- Bi4SSeTe4 (Pm): DFT (LDA) me* 0.11 m0